Sn_Al substitutional defect at the θ-CuAl2 (211) twin interface, areal solute density 1.36 atoms/nm²
functional: r2SCAN
remark: not checked against measurements; may include another fault beside the boundary
segregation energy from the same sort of site in bulk CuAl2 (negative if bound) (most stable site): -0.12 eV